DFT results

CeNb2Sb4 (C2/m)
functional: r2SCAN+rVV10
magnetic moment: 0.00 μB per atom

RuLiO₃ (R3c, #161)
functional: r²SCAN
magnetic moment: 0.00 μB per atom